r2SCAN+rVV10 gives Rb2EuMgBi2 (P-4m2) a Bader partial charge averaged over Rb sites of 0.72 e, a Bader partial charge averaged over Eu sites of 1.19 e, a Bader partial charge averaged over Mg sites of 1.33 e and a Bader partial charge averaged over Bi sites of -1.98 e.
r²SCAN gives Pb$_{3}$Zn$_{3}$WO$_{6}$(PO$_{4}$)$_{2}$ (P321) a Bader partial charge averaged over Pb sites of 1.51 e, a Bader partial charge averaged over Zn sites of 1.39 e, a Bader partial charge averaged over W sites of 3.16 e, a Bader partial charge averaged over P sites of 3.85 e and a Bader partial charge averaged over O sites of -1.40 e.
r²SCAN predicts that Y8PtIn2 (C2/m) has a Bader partial charge averaged over Y sites of 1.03 e, a Bader partial charge averaged over Pt sites of -3.23 e and a Bader partial charge averaged over In sites of -2.50 e.
r²SCAN gives AmAu4 (I4/mmm) a Bader partial charge averaged over Am sites of 1.49 e and a Bader partial charge averaged over Au sites of -0.37 e.